Simulation summary

| Formula | Symmetry | Theory | Calculated smallest direct gap [eV] |
|---|---|---|---|
| LiNbIrTl | F4̄3m | DFT (PBEsol) | 1.084 |